Calculated properties

| formula | space group | system | theory | remark | result |
|---|---|---|---|---|---|
| monoclinic K$_{4}$AuBr$_{2}$Cl | P2/m | on the lattice of Rb4AuBr2Cl | PBEsol | - | static k value 9 |
| tetragonal Hf-Nb-Pd compound Hf$_{3}$NbPd$_{2}$ | P4mm | - | r2SCAN+rVV10 | - | atomic volume 19 Å3/atom |
| rhombohedral rubidium hexafluororuthenate(V) (RbRuF$_{6}$) | R$\bar{3}$m | - | LDA | - | net magnetic moment μ 0.4 Bohr magnetons per atom |
| tetragonal Sc-Ti-Pt-Ga compound ScTiPtGa | P4mm | - | HSE06 | - | elastic stiffness c13 109.8 GPa; elastic stiffness c33 206.9 GPa; elastic stiffness c44 82.74 GPa; polycrystalline Poisson's ratio ν (Hill average) 0.302; polycrystalline longitudinal sound velocity 4.803 km/s; shear sound speed (polycrystalline) 2.558 km/s |
| orthorhombic CaMg$_{2}$CdO$_{4}$ (calcium magnesium cadmium oxide) | Cmmm | +3% biaxial strain in the (001) plane, other dimensions held | r2SCAN+D3(BJ)-ATM | - | frequency of the lowest Γ-point optical mode (negative values denote imaginary frequencies) -100.3 cm-1; mean high-frequency relative permittivity 3.755; zero-frequency electronic refractive index (directional average) 1.938 |
| orthorhombic GaB$_{2}$P$_{3}$ | Imm2 | - | LDA | - | hole conductivity effective mass (directional harmonic mean) 0.281 mₑ |
| Ti2Sn3S7Se3 | P3m1 | -1.5% uniaxial strain along [11-20] | rVV10 | - | atomic volume 23 Å3/atom |
| orthorhombic YSI | Pmmn | - | SCAN+rVV10 | - | heat of formation -2.2 eV/atom |
| Sr3AsBr3 | Pm-3m | - | HSE06 | - | frequency of the lowest Γ-point optical mode (negative values denote imaginary frequencies) 34.91 cm-1 |
| tetragonal In$_{3}$Ga$_{2}$Al$_{2}$Sb$_{7}$ (indium gallium aluminum antimonide) | I$\bar{4}$m2 | - | PET-MAD-S 1.6+D3(BJ) (machine-learned potential) | - | VRH shear modulus G 23.97 GPa; isotropic Young's modulus in the Voigt–Reuss–Hill (VRH) scheme 61.64 GPa; elastic stiffness c11 84.76 GPa; elastic stiffness c12 21.10 GPa; elastic stiffness c13 37.50 GPa; elastic stiffness c33 69.28 GPa |
| monoclinic sulfur(VI) oxide (SO$_{3}$) | P2$_{1}$/c | +3% biaxial strain in the (010) plane, other dimensions held | HSE06+D3(BJ) | without LO-TO splitting | maximum zone-center phonon frequency (no LO-TO splitting) 1560 cm-1 |
| tetragonal lanthanum digermanide (LaGe$_{2}$) | I4$_{1}$/amd | on the lattice of LaSi2 | PBEsol | without LO-TO splitting | maximum zone-center phonon frequency (no LO-TO splitting) 291 cm-1 |